Computed values

r²SCAN+rVV10 predicts that O₂ on a-Al₂O₃ with 7.2 F per nm² (0.90 intact molecules per nm²) (remark: one small patch, and a learned potential made the glass; the surface is metastable, as it has a lower form) has a shortest interfacial O-Al bond, adsorbate O to substrate Al of 2.35 Å and a largest change in O–O bond distance upon adsorption of 0.000 Å.